We ran BEEF-vdW on rev-vdW-DF2 geometries on an ordered monolayer of the carboxylic acid C7H5F9O2 (R-COOH → RCOO* + ½ H2, R = 1H,1H,2H,2H-perfluorohexyl) on bare Ta(110) (3.26 molecules per nm², 1 per cell) (remark: not checked against measurements; a carboxylate has bent over, and binds through its carbon too) and found that its energy change per molecule on reaction of the gas with the uncoated surface (negative if energy is released) is -3.69 eV. We ran optB88-vdW on rev-vdW-DF2 geometries on an ordered monolayer of the amine C4H11N (R-NH2 → RNH2*, R = butyl) on clean platinum (111) surface (3.75 × 10¹⁴ molecules/cm², 1 per cell) (remark: not checked against measurements) and found that its energy change per molecule on reaction of the gas with the uncoated surface (negative if energy is released) is -1.48 eV. When an ordered monolayer of the phosphonic acid C6H7O3P (R-PO(OH)2 → RPO3H* + H*, R = phenyl, H* on a surface anion) on clean wurtzite ZnO(10-10) slab (2.98 × 10¹⁴ molecules/cm², 1 per cell) is calculated with rev-vdW-DF2 (remark: not checked against measurements), the energy change per molecule on reaction of the gas with the uncoated surface (negative if energy is released) is -3.52 eV and the energy change per unit area on reaction of the gas with the uncoated surface (negative if energy is released) is -10.5 eV/nm². We ran rev-vdW-DF2 on an ordered monolayer of the sulfonic acid C10H5F17O3S (R-SO3H → RSO3* + H*, R = 1H,1H,2H,2H-perfluorodecyl, H* on a surface anion) on bare rutile TiO2(110) (2.09 molecules per nm², 2 per cell) (remark: not checked against measurements; sensitive to the slab's thickness) and found that its energy change per molecule on reaction of the gas with the uncoated surface (negative if energy is released) is -2.86 eV and its energy change per unit area on reaction of the gas with the uncoated surface (negative if energy is released) is -6.0 eV/nm². We ran BEEF-vdW on rev-vdW-DF2 geometries on an ordered monolayer of the alcohol C4H10O (R-OH → RO* + H*, R = butyl, H* on a surface anion) on pristine AlN(10-10) (4.32 × 10¹⁴ molecules/cm², 2 per cell) (remark: not checked against measurements) and found that its energy change per molecule on reaction of the gas with the uncoated surface (negative if energy is released) is -3.15 eV. When an ordered monolayer of the alcohol C18H38O (R-OH → RO* + H*, R = octadecyl, H* on a surface anion) on bare tetragonal SrTiO3(001), TiO2-ended (4.95 × 10¹⁴ molecules/cm², 3 per cell) is calculated with r2SCAN+rVV10 on rev-vdW-DF2 geometries (remark: not checked against measurements; protons moved, so the layer isn't quite the equation's product), the energy change per molecule on reaction of the gas with the uncoated surface (negative if energy is released) is -2.96 eV.